DFT results

Formula  Space group  Theory  Remark  Bulk modulus [GPa]
Cu2Fe3  No. 166  EAM (force field)  not the ground state  122
Sn5Pb4Si3  P3m1  PET-OMat-S (machine-learned potential)  -  37